First-principles data

According to HSE06, the Cl–Be complex (Cl_C–Be_Si) in 4H-SiC (ground-state configuration in each charge state) (remark: not checked against measurements) has a relaxation volume (charge -1, Fermi level at the valence band top) of 9.2 Å³, a relaxation volume (charge -1, Fermi level at the conduction band bottom) of 8.8 Å³, a slope of the formation energy with tensile biaxial strain in the (001) plane (charge -1, Fermi level at the valence band top) of -229 meV/%, a slope of the formation energy with tensile strain under uniaxial stress along [100] (charge -1, Fermi level at the valence band top, minimum over orientations) of -109 meV/% and a slope of the formation energy with tensile strain under uniaxial stress along [100] (charge -1, Fermi level at the valence band top, maximum over orientations) of -62 meV/%. According to HSE06, Ca on Ga's site next to Sn on Ga's site in β-Ga2O3 in C2/m (in its lowest form at each charge) (remark: not checked against measurements) has a relaxation volume (charge +1, Fermi level at the valence band top) of 19.0 Å³ and a relaxation volume (charge +1, Fermi level at the conduction band bottom) of 26.5 Å³. At the DD-r²SCAN level, the F–Zn complex (Fᵢ–Zn_In) in c-In₂O₃ (ground-state configuration in each charge state) (remark: not checked against measurements) shows a relaxation volume (charge -1, Fermi level at the valence band top) of 3.8 Å³ and a relaxation volume (charge -1, Fermi level at the conduction band bottom) of -1.8 Å³.